DFT-r2SCAN predicts that PrZnSbO (P4/nmm, no. 129) has a lattice thermal conductivity along a at 300 K by the Boltzmann equation in r2SCAN of 4.43 W/(m K), a lattice thermal conductivity along b at 300 K by the Boltzmann equation in r2SCAN of 4.43 W/(m K), a lattice thermal conductivity along c at 300 K by the Boltzmann equation in r2SCAN of 1.87 W/(m K), a free path beyond which half of the heat is carried at 300 K by the Boltzmann equation in r2SCAN of 12.9 nm, a mean lattice thermal conductivity with one isotope of each element at 300 K by the Boltzmann equation in r2SCAN of 3.59 W/(m K) and a share of the heat-carrying phonons' scattering that is by four-phonon collisions at 300 K by the Boltzmann equation in r2SCAN of 12.4 %.
DFT-r2SCAN gives hexagonal tungsten carbide (P$\bar{6}$m2, no. 187) an energy of formation of -0.17 eV/atom. In the lab, WC (P-6m2) shows a formation enthalpy of -8.9 kcal/mol (298 K).
DFT-r2SCAN gives Ti$_{3}$Si$_{2}$ (P4/mbm, no. 127) a volume of 15.1 Å³/atom.
DFT-HSE06 gives Li$_{3}$FeV$_{4}$O$_{12}$ (P1, no. 1) (temperature: 300) (remark: without scattering by spins) a lattice thermal conductivity in its best direction at 300 K by the Boltzmann equation in HSE06 of 2.52 W/(m K), a mean lattice thermal conductivity with one isotope of each element at 300 K by the Boltzmann equation in HSE06 of 2.06 W/(m K), a lattice thermal conductivity along a at 300 K by the Boltzmann equation in HSE06 of 2.50 W/(m K), a lattice thermal conductivity along b at 300 K by the Boltzmann equation in HSE06 of 1.89 W/(m K) and a lattice thermal conductivity along c at 300 K by the Boltzmann equation in HSE06 of 1.95 W/(m K).